Simulation summary

Compound	Symmetry	Case	Functional	Cell volume per atom [Å³ per atom]
Cu4In3Sn	No. 25	-1.2% uniaxial strain along [001]	r²SCAN	18